Computed values

formula & theory & lattice thermal conductivity along the most conductive direction at 300 K from the Boltzmann transport equation with HSE06 [W/(m K)] \\
\hline
half-Heusler TiPtSn & DFT-HSE06 & 19.94 \\